First-principles data

At the MACE-MPA-0 (machine-learned potential) level, iron on the nickel site (site 2 of 3) in intermetallic WNi7 (P-6m2, #187) (substitution level 1/21) shows a substitution energy E_sub of 0.10 eV.
At the PBEsol level, scandium on the iron site in alpha-FeSi2 (substitution level 1/8) shows a substitution energy E_sub of 2.94 eV.
At the PBEsol level, thallium on the gallium site (site 1 of 2) in indium gallium aluminum arsenide (InGa3Al2As6) (C2, #5) (substitution level 1/12) shows a substitution energy E_sub of 1.05 eV.
According to PET-OMAD-S (machine-learned potential), strontium on the barium site (site 2 of 3) in barium lanthanum titanium oxide (Ba3LaTi4O12) (P4/mmm, #123) (substitution level 1/6) has a substitution energy E_sub of -0.34 eV.
At the LDA level, silicon on the arsenic site in Sb4AsTe7 (P-3m1, #164) (substitution level 1/4) (remark: doubtful: it includes the strain energy of another functional's geometry) shows a substitution energy E_sub of 0.09 eV.
According to r²SCAN, tin on the bismuth site (site 2 of 2) in cesium bismuth bromide (CsBi2Br7) (P-1, #2) (substitution level 1/8) has a substitution energy E_sub of 0.63 eV.
At the revTPSS level, P substituting for S (site 1 of 2) in Pb7S3Se4 (C2/m) (1 in 9) (remark: doubtful: it includes the strain energy of another functional's geometry) shows a substitution energy E_sub of 1.91 eV.
According to BLYP, selenium on the oxygen site (site 4 of 11) in bismuth tantalum oxide (Bi4Ta2O11) (P-1, #2) (substitution level 1/22) (remark: doubtful: it includes the strain energy of another functional's geometry) has a substitution energy E_sub of 3.41 eV.
According to MACE-MPA-0 (machine-learned potential), La substituting for Sr in Sr2Cu3InSn4 (C222) (1 in 6) has a substitution energy E_sub of -0.43 eV.
According to r²SCAN, magnesium on the gallium site (site 3 of 5) in In2Ga5P3Sb4 (P1, #1) (substitution level 1/15) has a substitution energy E_sub of 0.38 eV.
At the BEEF-vdW level, I substituting for Te in Nb3Te2 (I4/mmm) (1 in 10) shows a substitution energy E_sub of 0.73 eV.
According to PET-OMAD-S (machine-learned potential), tin on the antimony site in gallium aluminum antimonide (GaAl3Sb4) (I-42m, #121) (substitution level 1/20) has a substitution energy E_sub of 0.91 eV.
According to HSE06, zinc on the indium site in intermetallic Hf6RuIn2 (P-62m, #189) (substitution level 1/6) has a substitution energy E_sub of 0.54 eV.
At the LDA level, cobalt on the copper site in intermetallic La3Cu4Al4 (I-42m, #121) (substitution level 1/12) (remark: doubtful: it includes the strain energy of another functional's geometry) shows a substitution energy E_sub of 0.45 eV.
According to r²SCAN+rVV10, nickel on the iridium site (next to 6 Ir, 4 Mg and 4 Zr) in intermetallic MgZr2Ir3 (P4/mmm, #123) (substitution level 1/12) has a substitution energy E_sub of 1.08 eV.
According to revTPSS, thallium on the indium site in chalcopyrite AgInSe2 (I-42d, #122) (substitution level 1/8) (remark: doubtful: it includes the strain energy of another functional's geometry) has a substitution energy E_sub of 0.95 eV.